r²SCAN run on Pca2₁ ZrO2, (001) thin film under 0% epitaxial strain, equal biaxial, single-domain, Cartesian 1 along the longest lattice vector, 3 along +P with fluorite as the zero of polarization (remark: not checked against measurements) finished: elastic constant C44 = 86 GPa, elastic constant C55 = 84 GPa, elastic constant C66 = 122 GPa
harmonic transition-state theory on optB88-vdW//rev-vdW-DF2 run on the reaction N2H4* → 2 NH2* on Ru(0001) precovered with 1.9 (Cp) per nm², 1.59 nm² cell (remark: the same calculation in rev-vdW-DF2 missed its lab check on clean surfaces' barriers; any barrier to entering the layer is left out) finished: log10 of the reaction probability per collision from the gas (300 °C, if the layer doesn't block it) = 0.0
HSE06-D3(BJ)//r2SCAN+rVV10 run on F-terminated α-quartz SiO2(0001) (9.7 F/nm²), etch step (*O)SiF3 + HF(g) + H2O(g) → *OH + H2O(g) + SiF4(g) (HF breaking the last Si-O back bond, with H2O as the proton's relay; once the site has reacted with 1 HF), A_cell = 1.44 nm² (remark: r2SCAN+rVV10 missed its lab check on barriers; a higher saddle may lie on the way; the saddle covers only a later part of the step) finished: activation barrier (from the adsorbed state) = 1.09 eV, transition-state energy (relative to the separated reactants) = 0.37 eV, overall barrier (largest rise from any state to a later one, desorption included) = 1.09 eV
transition-state theory on optB88-vdW//r2SCAN+rVV10 run on H-passivated Si(110) with a single H bonded to every outermost Si atom, reaction Si-H* + B2H6 → Si-B2H5* + H2, lateral cell area 1.25 nm², under 10 Pa of gas (remark: r2SCAN+rVV10 missed its lab check on sticking probabilities; a lower path may exist) finished: Arrhenius activation energy of the reaction from the adsorbed state (250 °C) = 1.72 eV, log10 of the rate constant of the reaction from the adsorbed state in s⁻¹ (250 °C) = -5.0, log10 of the reverse rate constant in s⁻¹ (250 °C) = 8.3, log10 of the reaction probability per collision (250 °C) = -17.7
LAK on r2SCAN geometries run on InGaZnO4 in the amorphous phase, O atom (bonded to 1 In and 2 Ga; 3.90 Å from the defect) at an O vacancy (charge +2; the missing O was bonded to 1 In, 2 Ga and 1 Zn; nearest metals In at 2.3 Å, Zn at 2.3 Å, Ga at 2.4 Å, Ga at 2.7 Å and Ga at 2.9 Å) (remark: such values missed their lab check; a learned potential made the glass; includes a lasting rearrangement of the glass) finished: quadrupole coupling C_Q of ¹⁷O = 5.24 MHz
optB88-vdW//r2SCAN+rVV10 run on a-Si3N4 with 4.3 NH2/nm² and 4.3 NH/nm², reaction [C5H7O2]* + HfCl4 → Cl* + [C5H7O2]HfCl3 at a full inhibitor layer of acetylacetone (enol) (bound by Hacac + NH2* → C5H7O2* + NH3; 3.4 per nm²), less one molecule per cell,, in-plane cell area 1.16 nm² (remark: not checked against measurements; an unconfirmed saddle; its edge-sharing tetrahedra may be unusually reactive; one patch of a glass that a learned potential made; the slab has a lower form) finished: transition-state energy (relative to the separated reactants) = 0.38 eV, activation barrier (from the adsorbed state) = 1.94 eV
a collision-limit estimate on ωB97M-V//PBE0-D3(BJ) run on the gas-phase reaction HfPhCl3 → HfCl3 + Ph (remark: not checked against measurements) finished: log10 of an upper bound on the high-pressure rate constant in s⁻¹ (200 °C) = -21.7, log10 of an upper bound on the high-pressure rate constant in s⁻¹ (300 °C) = -14.7, log10 of an upper bound on the high-pressure rate constant in s⁻¹ (400 °C) = -9.8
PBEsol ΔSCF on r2SCAN+rVV10 geometries run on bare Rh(111), O atom (bonded to H and C, and to Rh of the surface; donating an H bond to O) of intact adsorbed hexafluoroacetylacetone (enol), coverage 1.01 per nm² (remark: not checked against measurements) finished: core-level O 1s binding-energy shift (relative to O bonded to H and C in gaseous Hhfac, after adding the adsorbate-free surface's work function) = -2.78 eV
r2SCAN+rVV10 run on 12-formula-unit anatase TiO2 cell containing 2 Lu_Ti and 1 oxygen vacancy (V_O), stress-free P1 structure, lowest-energy arrangement identified (remark: not checked against measurements) finished: shortest lattice constant = 3.783 Å, middle lattice constant = 3.857 Å, longest lattice constant = 9.937 Å, volume per formula unit = 36.25 Å³, largest displacement from an ideal site = 0.57 Å
ωB97M-V/SMD//B3LYP-D4 run on H3PO4-facilitated water attack on cluster-modeled SiO2 (Si(OSiH3)2F-OSiH3) with Si-O bond rupture in an aqueous medium, 3 additional explicit water molecules, 1 M etchant, associative mechanism (remark: this method missed its lab check) finished: Gibbs energy of the reactant complex relative to the separated reactants (25 °C) = 34.3 kJ/mol, Gibbs energy of the first transition state relative to the separated reactants (Si-O forms, 25 °C) = 60.4 kJ/mol, Gibbs energy of the first intermediate relative to the separated reactants (adduct, 25 °C) = 48.7 kJ/mol, Gibbs energy of the second intermediate relative to the separated reactants (adduct, 25 °C) = 63.1 kJ/mol, Gibbs energy of the third intermediate relative to the separated reactants (adduct, 25 °C) = 67.0 kJ/mol, Gibbs energy of the product complex relative to the separated reactants (25 °C) = 42.6 kJ/mol
r2SCAN+rVV10 run on free-standing (100) film of 6 cation layers cut from body-centred tetragonal (P42/mnm) AlN, 5.3 x 5.3 x 3.1 Å reference cell for hkl, uncovered surfaces (remark: not checked against measurements) finished: mean cation Bader charge in cation layer 1 (counted from the surface, mean of both faces) = 2.39 e, mean cation Bader charge in cation layer 2 (counted from the surface, mean of both faces) = 2.42 e, mean cation Bader charge in cation layer 3 (counted from the surface, mean of both faces) = 2.42 e
r2SCAN + one-dimensional multiphonon theory with HSE06 coupling run on zinc-blende SiGe (F-43m), Pd on Si's site, an ordered alloy, net spin 1 μB at charge +1 and 0 μB at charge 0 (remark: the same atoms are lower as another defect; the spin is unsure; from an extrapolated curve; near or past the s-wave limit, so it only shows fast capture; such values missed their lab check badly, and real capture can be far faster) finished: direct multiphonon capture cross-section at 300 K (hole capture at charge 0) = 1e-13 cm²
scalar-relativistic MP2 run on an isolated pair of neutral Fe and Tl atoms, lowest electronic state found, head-on collision, by centre-of-mass energy (remark: not checked against measurements; lacks spin-orbit coupling, which matters here) finished: distance of closest approach (at 1 eV) = 2.140 Å, distance of closest approach (at 100 eV) = 1.141 Å
LAK ΔSCF on r2SCAN geometries run on non-crystalline In–Ga–Zn oxide with [In]:[Ga]:[Zn] = 2:1:1, In atom (with a share of the trapped electrons; neighbours O at 2.16, 2.21, 2.22 and 2.34 Å; nearest metal In at 2.83 Å; 3.59 Å from the defect) at interstitial H (charge -1; as a hydroxyl; nearest metals Zn at 2.3 Å, In at 2.6 Å, In at 2.7 Å, In at 3.0 Å and In at 3.0 Å) (remark: not checked against measurements; a learned potential made the glass; it may ionize in a larger cell; metals trap two of the electrons, and in HSE06 such forms are almost never as stable as charge +1; without the cell's charged background, about 0.2 eV higher per unit of positive charge) finished: core-level In 3d binding-energy shift (relative to its element's mean in the defect-free film) = -0.69 eV
r2SCAN-D4//ωB97X-D3(BJ) run on gaseous SiCl3, name: silicon trichloride (remark: not checked against measurements) finished: vertical ionization energy = 9.18 eV, vertical electron affinity = 1.66 eV, anion vertical detachment energy = 3.49 eV
PBE0-D3(BJ)/SMD//B3LYP-D4 with 12 explicit outer waters run on equilibrium [SnF2(H2O)](aq) + F⁻(aq) ⇌ [SnF3]⁻(aq) + H2O (remark: the same calculation in ωB97M-V/SMD missed its lab check; the method's mean absolute error on like measurements is 2.2 log units) finished: log10 of the binding constant at 25 °C = 1.0
r²SCAN run on non-crystalline In–Ga–Zn oxide with [In]:[Ga]:[Zn] = 1:3:2, 24 Zn atoms, pristine, quenched model 1 (remark: not checked against measurements; a learned potential made the glass) finished: standard deviation over atoms of the initial-state Zn 1s shift = 0.28 eV, lowest initial-state Zn 1s binding-energy shift (relative to their mean) = -0.69 eV, highest initial-state Zn 1s binding-energy shift (relative to their mean) = 0.42 eV
r²SCAN run on NaAuIn2 (Cmcm), r2SCAN structure, axes a < c < b finished: ballistic conductance per area (across the (111) plane) = 0.435 ×10¹⁵ S/m²
rev-vdW-DF2 run on pristine (0001) face of the α polymorph of Al2O3, ordered monolayer of the amine C12H27N (R-NH2 → RNH2*, R = dodecyl), 3.41 molecules per square nanometre, with 2 in the computational cell finished: number of gauche bonds in the tails = 0 per cell, mean number of bonds to the surface = 1 per molecule, mean bond length from the molecule's N to the surface's Al = 1.99 Å
r2SCAN+rVV10 run on bare NiSi(010), in the setting Pnma, whose b is the shortest axis, Cl atom (in Cl2HSi; bonded to Si, and to Ni of the surface) of reacted SiHCl3 (split into Cl2HSi (on Ni and Si) and Cl (on Si)), coverage 0.89 per nm² (remark: the thin slab distorts; the surface is metastable, as it has a lower form; other products may be lower) finished: bond length Cl-Si = 2.14 Å, bond length Cl-Ni (to the surface) = 2.45 Å, height above the adsorbate-free surface's top heavy atom = 2.5 Å
r2SCAN-D4//ωB97X-D3(BJ) run on gas-phase ion-pair formation e⁻ + Ir(MeCp)(CO)2 → Ir(MeCp)(CO)⁻ + CO⁺ + e⁻ (remark: not checked against measurements) finished: thermochemical threshold energy at 0 K = 15.37 eV
optB88-vdW//r2SCAN+rVV10 run on aminated (001) facet of monoclinic HfO2 with bridge sites occupied by NH2 at 3.8 groups/nm² and OH at 3.8 groups/nm², reaction NH2* + aniline → NHPh* + NH3, in-plane cell area 1.06 nm² (remark: r2SCAN+rVV10 missed its lab check on barriers; the slab has a lower form) finished: activation barrier (from the adsorbed state) = 0.89 eV, transition-state energy (relative to the separated reactants) = -0.10 eV
r²SCAN run on CdTe (F-43m), under uniaxial tension along [100], all other stress components relaxed (remark: past the first instability in r2SCAN) finished: true tensile stress (at 47.5% tensile strain) = 12.4 GPa
PBE0-D3(BJ)/SMD//B3LYP-D4 run on aqueous cleavage of the Si-O bond of SiF2-O in the ring SiF2O(SiH2O)3 (a cluster model of SiO2) by HF, 3 additional explicit water molecules, 1 M etchant, associative mechanism (remark: this method missed its lab check; the change with temperature is unreliable) finished: log10 of the Eyring rate per bond in s⁻¹ (80 °C, 1 mol/L of etchant) = 3.3
RPBE run on rocksalt YS (remark: not checked against measurements) finished: squared Drude plasma energy = 43.4 eV²
r2SCAN+rVV10 run on N2O on clean Cu(111), molecular adsorbate, areal density 1.14 nm⁻² (remark: at best metastable, as a reacted form is lower in r2SCAN+rVV10) finished: net Bader charge on the adsorbate = -0.05 e, work function change on adsorption = -0.16 eV
r2SCAN+rVV10//rev-vdW-DF2 run on NBN* → BN* + N* on Mo(321) (remark: the same calculation in rev-vdW-DF2 missed its lab check) finished: activation barrier from the adsorbed reactant = 0.96 eV
LAK on r2SCAN geometries run on amorphous oxide of Ga and Zn in the atomic ratio 1:1, O atom (bonded to 3 Ga; 2.82 Å from the defect) at interstitial H (charge -1; as H on metal; nearest metals Zn at 1.6 Å, Ga at 2.2 Å, Ga at 2.4 Å, Ga at 2.9 Å and Ga at 3.0 Å) (remark: such values missed their lab check; a learned potential made the glass; usually not the lowest form at this charge) finished: quadrupole coupling C_Q of ¹⁷O = 6.12 MHz
ωB97X-D3(BJ) run on gaseous SeH(NCO)⁺, doublet, cation of: hydrido(isocyanato)selenium finished: Se-H distance = 1.477 Å, Se-N distance = 1.747 Å, H-Se-N angle = 93 degrees
rev-vdW-DF2 run on SiClI2 on the Co/Si-terminated (100) surface of CoSi finished: shortest bond from adsorbate Si to surface Co = 2.18 Å, shortest bond from adsorbate I to surface Co = 2.61 Å, Cl-Si bond length within the adsorbate = 2.09 Å, longest Si-I bond length within the adsorbate = 2.83 Å
DD-r2SCAN run on c-In2O3, In-site Co, global-minimum configuration found for each charge state (remark: the supercell may bias an open shell's anisotropy; not checked against measurements) finished: slope of the formation energy with tensile biaxial strain in the (001) plane (charge 0, minimum over orientations) = 81 meV/%, slope of the formation energy with tensile biaxial strain in the (001) plane (charge 0, maximum over orientations) = 97 meV/%, slope of the formation energy with tensile strain under uniaxial stress along [110] (charge 0, minimum over orientations) = 20 meV/%, slope of the formation energy with tensile strain under uniaxial stress along [110] (charge 0, maximum over orientations) = 42 meV/%
RPBE//r2SCAN+rVV10 run on LiF(100) slab, reaction Li* + F* + HCOOH(g) → Li(HCOO)* + HF(g) at a top Li atom (originally bonded to 5 F), 1.18 nm² slab cell (remark: not checked against measurements) finished: reaction energy of the ligand's uptake = 0.85 eV